Q: What does DFT-HSE06 give for the Lu-Zr pair (Lu_Hf–Zr_Hf) in monoclinic hafnium dioxide [P2₁/c, monoclinic] (charge 0, spin 1/2, about C1 symmetry, nucleus: Lu with 7 O at 2.14 to 2.33 Å, part of the defect, 2.25 Å from the atom with the most spin)?
A: The Voronoi atomic spin population ρ is -0.002 electrons, the s-orbital spin population in the atom's PAW sphere is -0.001 electrons, the PAW-sphere p spin population of the atom is -0.001 electrons, the d contribution to the site's PAW-sphere spin magnetisation is -0.006 electrons and the f-electron spin density integrated over the atomic PAW sphere is 0.004 electrons.

Q: What does DFT-HSE06 give for the P-Sc pair (P_Si–Sc_Si) in 4H-carborundum (4H polytype, charge +1, spin 1/2, on the quasi-cubic site of Si and the quasi-cubic site of Si, about C1 symmetry, nucleus: Si with 4 C at 1.86 to 1.88 Å, 1.86 Å from the atom with the most spin)?
A: The Voronoi atomic spin population ρ is -0.001 electrons, the s-orbital spin population in the atom's PAW sphere is -0.003 electrons, the PAW-sphere p spin population of the atom is -0.005 electrons and the d contribution to the site's PAW-sphere spin magnetisation is 0.008 electrons.